DFT results

With DFT-HSE06, we obtain for the Ag₂ZnF₅(001) surface (Cmcm) (t_film = 15.9 Å) an E_vac − EF of 7.5 eV. Calculations on the Ca₃MnGa₃Ge₂(101̄0) surface (P6̄2m) (t_film = 18.1 Å) with DFT-r2SCAN yield an E_vac − EF of 2.9 eV. Calculations on a (100)-cut slab of RuRh₄Pt₄ (slab thickness of about 8 Å, surface indexed in the ordered cell) with DFT-PBEsol yield an E_vac − EF of 4.9 eV. With DFT (LDA), we obtain for the (010) surface plane of iron tetraboride (FeB₄) (Pnnm) (t_film = 10.5 Å) an E_vac − EF of 6.0 eV. Calculations on the CaRhPtGa₂(100) surface (P4/nmm) (t_film = 6.4 Å) with DFT-HSE06 yield an E_vac − EF of 4.1 eV. With DFT-r2SCAN, we obtain for the Au₄Al(010) surface (Cmmm) (t_film = 19.5 Å) an E_vac − EF of 5.0 eV. With rev-vdW-DF2, we obtain for a two-dimensional (2D) nanosheet of tantalum triselenide (TaSe₃) (P2₁/m) (layer count 2) an E_vac − EF of 5.2 eV. With DFT-PBEsol, we obtain for the Hf₂TaSi₂(100) surface (P4/mbm) (t_film = 6.8 Å) an E_vac − EF of 4.0 eV. Calculations on the Co₅Te₆(101̄1) surface (R3̄) (t_film = 16.2 Å) with DFT-PBEsol yield an E_vac − EF of 4.6 eV. With BEEF-vdW, we obtain for the Ta₅Pd(010) surface (Cmmm) (t_film = 13.5 Å) an E_vac − EF of 4.9 eV. With DFT-r2SCAN, we obtain for the Ir₂Ni(001) surface (Pnma) (t_film = 7.9 Å) an E_vac − EF of 5.1 eV. Calculations on the Rh₆Zn₅B(001) surface (Immm) (t_film = 6.1 Å) with AM05 (remark: doubtful) yield an E_vac − EF of 4.4 eV. Calculations on the RuCu₅(100) surface (C2/m) (t_film = 11.5 Å) with DFT-r2SCAN yield an E_vac − EF of 4.8 eV. With optB88-vdW, we obtain for a (010)-cut slab of Nb₃WMo₂ (~8 Å thick ({100} of the parent tetragonal lattice), outermost Mo replaced by Re) an E_vac − EF of 4.1 eV. With DFT (LDA), we obtain for the (111) surface of Y2Ni6B (Fm-3m) (17.8 Å film) an E_vac − EF of 4.0 eV. With v2-sregTM, we obtain for the ScAu₈Ga₂(100) surface (P1̄) (t_film = 9.9 Å) an E_vac − EF of 4.8 eV. With DFT-r2SCAN, we obtain for the (100) surface of InAl8 (I4/mmm) (4.4 Å film) an E_vac − EF of 4.3 eV. With DFT-HSE06, we obtain for the (10-11) surface of Au2Sn3 (R-3c) (11.7 Å film) an E_vac − EF of 4.5 eV. Calculations on the Mo₂IrNiGe₂(001) surface (P4̄m2) (t_film = 6.3 Å) with DFT-PBEsol yield an E_vac − EF of 4.3 eV. With SCAN+rVV10, we obtain for the TiWO₃(100) surface (C2/m) (t_film = 20.8 Å) an E_vac − EF of 4.2 eV. Calculations on the NbCoAl(010) surface (Pnma) (t_film = 5.8 Å) with DFT-PBEsol yield an E_vac − EF of 4.6 eV. Calculations on the Pd₃Sb₂(010) surface (Ibam) (t_film = 16.3 Å) with r2SCAN+rVV10 yield an E_vac − EF of 4.7 eV. Calculations on the TlFeS₂(100) surface (C2/m) (t_film = 5.0 Å) with DFT-HSE06 yield an E_vac − EF of 4.7 eV. Calculations on the (101) surface of YZr4Ru5 (P4/mmm) (9.6 Å film) with HISS yield an E_vac − EF of 3.3 eV. With DFT-r2SCAN, we obtain for the (100) surface of YIr2GaSi (P4/nmm) (10.2 Å film) an E_vac − EF of 4.2 eV. With HISS+SOC, we obtain for the (010) surface of Au2ZnAl2 (Pmmn) (6.5 Å film) (remark: doubtful) an E_vac − EF of 4.6 eV. Calculations on a (001)-cut slab of La₅RuTe₄ (thickness: approx. 10 Å, indexing: ordered cell, substitution: Ir for outermost Ru) with TM yield an E_vac − EF of 3.2 eV. Calculations on the (101) surface of Sc2HfP2 (P4/mbm) (12.7 Å film) with DFT-PBEsol yield an E_vac − EF of 3.7 eV. Calculations on the V₄ZnGeC₂(112̄0) surface (P6̄m2) (t_film = 5.9 Å) with DFT-PBEsol yield an E_vac − EF of 4.0 eV. Calculations on the Sc₂HfRu₃(101) surface (P4/mmm) (t_film = 6.0 Å) with rev-vdW-DF2 (remark: doubtful) yield an E_vac − EF of 3.8 eV. With DFT-PBEsol, we obtain for the (11-20) surface of FeCo3 (R-3m) (6.2 Å film) an E_vac − EF of 4.5 eV. Calculations on the HfZr₃Nb(010) surface (P1̄) (t_film = 14.0 Å) with DFT-HSE06 yield an E_vac − EF of 3.8 eV.